| Compound | Space group | System | Method | Remark | Result |
|---|---|---|---|---|---|
| Rh2Si | Pnma | (111) surface, outer planes as cut: Si/Rh/Rh/Si at depths of 0.0/0.1/0.3/0.4 Å, axes: 5.5 × 3.9 × 7.4 Å | r2SCAN+rVV10//rev-vdW-DF2 | not checked against measurements | electron work function 4.74 eV |
| bare Mo(110) surface relative to amorphous SiO<sub>2</sub> with 4.1 OH nm⁻² | - | initial uptake of MoO2Br2 with no inhibitor, precursor at 10 Pa | transition-state theory on optB88-vdW//r2SCAN+rVV10 (no better than guessing on published processes) | r2SCAN+rVV10 missed its lab check on sticking probabilities; first steps on ideal surfaces, not a film's selectivity; one patch of a glass that a learned potential made; the limits are for a further step that takes 1 s or no time; the slab has a lower form; this approach missed its lab check on selectivity; uptake on Mo(110) may be too high | lower bound on log10(r<sub>uptake</sub> on Mo(110) / r<sub>uptake</sub> on SiO<sub>2</sub>) at 250 °C 2.3; lower bound on log10(r<sub>uptake</sub> on Mo(110) / r<sub>uptake</sub> on SiO<sub>2</sub>) at 400 °C 2.9; lower bound on log10(r<sub>uptake</sub> on Mo(110) / r<sub>uptake</sub> on SiO<sub>2</sub>) at 550 °C 3.2; upper bound on log10 of the uptake-rate ratio, Mo(110) to SiO<sub>2</sub>, at 250 °C 5.2; upper bound on log10 of the uptake-rate ratio, Mo(110) to SiO<sub>2</sub>, at 400 °C 5.1; upper bound on log10 of the uptake-rate ratio, Mo(110) to SiO<sub>2</sub>, at 550 °C 5.1 |
| 4H-SiC | - | Mg<sub>Si</sub> center, on the quasi-cubic site of Si, net spin 1 μB at charge -1 and 0 μB at charge -2 | HSE06 + one-dimensional multiphonon theory | from an extrapolated curve; other routes probably dominate; such values missed their lab check badly, and real capture can be far faster | hole trapping cross-section at 300 K, direct multiphonon mechanism, trap charge -2 before capture 4.2e-16 cm²; hole trapping cross-section at 150 K, direct multiphonon mechanism, trap charge -2 before capture 6.5e-16 cm²; hole trapping cross-section at 450 K, direct multiphonon mechanism, trap charge -2 before capture 4.6e-16 cm²; hole trapping coefficient at 300 K via direct multiphonon emission, trap charge state -2 prior to capture 3.9e-09 cm³/s; apparent activation energy E<sub>σ</sub> for hole capture at charge -2, from the cross-section near 300 K 0.00 eV |
| hydrogenated amorphous silicon, with 10% H (modelled as H12Si108) | - | reaction Si-H + HF → Si-F + H2 of one molecule with one Si-H bond, at one 1.5 Å bond picked for a low product, with the attacked Si bonded to 1 H and 3 Si, and the leaving H to 1 Si, before the molecule comes | r2SCAN+rVV10 | a learned potential made the glass | Bader charge on the attacked Si atom 0.93 e; net Bader charge on the departing H -0.64 e |
| hexafluoroacetylacetone (enol) adsorbed on Mo(110), with half a layer of O in threefold hollows (2×1) | - | coverage 0.89 per nm², intact | vdW-DF2 | not checked against measurements; at best metastable, as a reacted form is lower in r2SCAN+rVV10 | adsorption energy E<sub>ads</sub> (negative = exothermic) -0.64 eV |
| free-standing Hf<sub>0.5</sub>Zr<sub>0.5</sub>O<sub>2</sub> slab (parent phase: polar orthorhombic Pca21, orientation: (010), cation layers: 6) | - | polar axis c, Hf and Zr in alternate planes, with 1 HCl taken up on each face per 27 Å² cell | HSE06 on r2SCAN+rVV10 geometries | this method missed its lab check; sensitive to the arrangement of H; the k-mesh can miss a band edge | mean bulk-based ionization potential (IP) of the top and bottom surfaces 9.04 eV |
| one Ti atom filling a monovacancy 2.5 Å beneath the Cu(110) surface | - | - | rev-vdW-DF2 | this method missed its lab check on pure metals | E<sub>sub</sub> (Ti replacing Cu, solid Ti and Cu as references) -0.03 eV; solute segregation energy (zero at the corresponding site 3.7 Å deep, negative where this site is more stable) -0.25 eV |
| (001) surface of non-polar orthorhombic (Pbcn) HfO2 | - | bare, lowest termination found | r2SCAN+rVV10 | not checked against measurements | surface energy 2.02 J/m² |
| gas-phase dissociative electron attachment e⁻ + InMe(OAc) → In(OAc)⁻ + CH3 | - | - | CCSD(T)//ωB97X-D3(BJ) | not checked against measurements | 0 K thermochemical threshold energy 0.49 eV |
| intermediate in the oxidative addition reaction Mo(CO)5 + HI → MoHI(CO)5 in the gas phase | - | singlet, both breaking and forming bonds present | ωB97X-D3(BJ) | - | entropy relative to the separated reactants at 298 K and 1 bar -130.8 J/(mol K); q<sub>Hirshfeld</sub> (first reactant fragment) 0.04 e |
| gaseous PtF6 | - | name: platinum hexafluoride | ωB97X-D3(BJ) | - | charge on the Pt atom from Hirshfeld population analysis (HPA) 1.05 e; least positive fluorine partial atomic charge (Hirshfeld) -0.19 e; highest net charge on an individual fluorine atom from Hirshfeld population analysis -0.15 e; Hirshfeld spin population on the Pt atom 1.03; minimum F atomic spin population (Hirshfeld) 0.15; maximum Hirshfeld spin population on a single F atom 0.19 |
| clean Ru(0001) surface | - | methoxo(methyl)bis(methylcyclopentadienyl)hafnium adsorbed on a full inhibitor layer of aniline (bound by aniline → C6H6N* + ½ H2; 1.9 per nm²), less one molecule per cell,, 1.57 nm² cell | r2SCAN+rVV10 | - | nearest-neighbor distance from the molecule's C to surface Ru 2.16 Å; height of the precursor Hf atom above the topmost heavy atom of the undisturbed layer 2.2 Å; q<sub>Bader</sub> of the adsorbed molecule -0.25 e |